DFT results

Within r2SCAN+rVV10, a shorted capacitor of tetragonal (P4mm) PbTiO3 (001) between Fe(001) electrodes (17 cation planes thick, ending in TiO2, bcc Fe strained to fit the film, abrupt single-domain model, at the interface that the polarization points toward) (remark: not checked against measurements) is found to have an areal density of contacts from the film's O to the electrode's Fe of 13.3 per nm², a shortest length of contacts from the film's O to the electrode's Fe of 2.00 Å, a mean length of contacts from the film's O to the electrode's Fe of 2.00 Å, an areal density of contacts from the film's Ti to the electrode's Fe of 33.2 per nm², a shortest length of contacts from the film's Ti to the electrode's Fe of 2.67 Å and a mean length of contacts from the film's Ti to the electrode's Fe of 2.80 Å.
The band of the bend of OH bonded to Ga (the lower in wavenumber of 2 such; one mode per cell) at the reacting site before the step O-H* + HfCl4 → O-HfCl3* + HCl on amorphous InGaZnO4 with 6.9 OH/nm² (1.2 nm² supercell) was studied in r2SCAN+rVV10 (remark: such values missed their lab check in r2SCAN+rVV10; one small patch, and a learned potential made the glass), where its harmonic wavenumber equals 826 cm-1.
The B step (close-packed, with a triangular microfacet) on the (111) surface of Cu (space group Fm-3m) (unreconstructed, one layer high) was studied in RPBE on rescaled PBEsol geometries (remark: not checked against measurements; fitted to a few narrow terraces), where its step-step repulsion coefficient A (in an energy per length of A/w² for terraces of width w) equals 171 meV Å.
(Ca, Zr) co-substituted perovskite SrTiO3 (1 Ca on Sr sites and 1 Zr on Ti sites per 8 formula units) (single quasirandom atomic arrangement, relaxed to σ_ij = 0) was studied in DFT-LDA (remark: not checked against measurements; the perovskite cell's tilts and polarity may come from its cation order), where its energy relative to 0.875 perovskite SrTiO3 + 0.125 perovskite CaZrO3 equals 78.1 meV per formula unit.